| Crystal | System | Method | sum of IAO charges on the outer-shell water molecules [e] |
|---|---|---|---|
| [Ru(C4H4O6)(H2O)4]⁺(aq) | octahedral, doublet, ligand bound by 1 alcohol O and 1 carboxyl O, protonated at alcohol O and carboxyl O; ligand, in any protonation state: L-tartrate | ωB97M-V/SMD//B3LYP-D4 with 12 explicit outer waters | 0.45 |
| [Co(C2F3O2)(H2O)5]⁺(aq) | octahedral, quartet, ligand bound by 1 carboxyl O; ligand, in any protonation state: trifluoroacetate | ωB97M-V/SMD//B3LYP-D4 with 12 explicit outer waters | 0.28 |